{"formula": "rhombohedral CHfNTi", "sg": "R3m", "xc": "r²SCAN+rVV10", "calculated band gap Eg [eV]": 0.00}
{"formula": "hexagonal Ba3Ca3N2Sb2", "sg": "P63/mmc", "xc": "HSE06", "calculated band gap Eg [eV]": 1.40}
{"formula": "PbSb2O6-type calcium metaantimonate", "xc": "PBEsol", "calculated band gap Eg [eV]": 2.88, "observed": "band gap 3.6 eV (layered structure)"}
{"formula": "trigonal CEr2N2O2", "sg": "P-3m1", "xc": "HSE06", "remark": "4f levels left out", "calculated band gap Eg [eV]": 5.23}
{"formula": "Pb4Zr3TiO12", "sg": "P1", "xc": "HSE06", "calculated band gap Eg [eV]": 3.97}
{"formula": "rhombohedral HgIn4P4S", "sg": "R3m", "xc": "HSE06", "calculated band gap Eg [eV]": 1.17}
{"formula": "rhombohedral O6RhScSr3", "sg": "R-3c", "xc": "r²SCAN+rVV10", "calculated band gap Eg [eV]": 2.76}
{"formula": "CaBeO2", "sg": "P212121", "xc": "HSE06", "calculated band gap Eg [eV]": 7.15}
{"formula": "tetragonal Ag4Hf3", "sg": "I4/mmm", "xc": "r²SCAN", "calculated band gap Eg [eV]": 0.00}
{"formula": "monoclinic In2K2O6Sn", "sg": "C2/m", "xc": "r²SCAN", "calculated band gap Eg [eV]": 2.91}
{"formula": "ZrOS", "sg": "P213", "xc": "HSE06 with spin-orbit coupling", "calculated band gap Eg [eV]": 3.47}
{"formula": "C40 CrSi2", "sg": "P6222", "xc": "HSE06", "calculated band gap Eg [eV]": 1.38, "observed": "band gap 0.3 eV (approximate)"}
{"formula": "CaAl2O4", "sg": "Fd-3m", "xc": "HSE06", "calculated band gap Eg [eV]": 5.95}
{"formula": "(CH3NH3)2CdBr4", "sg": "Cmce", "xc": "HSE06+D3", "calculated band gap Eg [eV]": 3.92}
{"formula": "MgGaAlTe4", "sg": "I-4", "xc": "G0W0 with spin-orbit coupling", "calculated band gap Eg [eV]": 2.46}
{"formula": "hexagonal Al3CoHf2", "sg": "P63/mmc", "xc": "r²SCAN", "calculated band gap Eg [eV]": 0.00}
{"formula": "tetragonal F7K3Si", "sg": "P4/mbm", "xc": "HSE06", "calculated band gap Eg [eV]": 8.58}
{"formula": "orthorhombic GaSY2", "sg": "Cmcm", "xc": "HSE06", "calculated band gap Eg [eV]": 0.00}
{"formula": "CdAs2O6", "sg": "P-31m", "xc": "HSE06", "calculated band gap Eg [eV]": 4.20}
{"formula": "rhombohedral Mg2NiZn3", "sg": "R-3m", "xc": "r²SCAN", "calculated band gap Eg [eV]": 0.00}
{"formula": "MnMoN2", "sg": "P63/mmc", "xc": "r²SCAN", "calculated band gap Eg [eV]": 0.76}
{"formula": "orthorhombic dicalcium silicide", "xc": "HSE06", "calculated band gap Eg [eV]": 0.71, "observed": "band gap 0.9 eV (298 K, from conductivity slope or optical absorption edge, not stated which)"}
{"formula": "monoclinic Al7BN8", "sg": "Cm", "xc": "DD-r²SCANH", "calculated band gap Eg [eV]": 6.04}
{"formula": "tilasite (AsCaFMgO4)", "xc": "HSE06", "calculated band gap Eg [eV]": 6.33}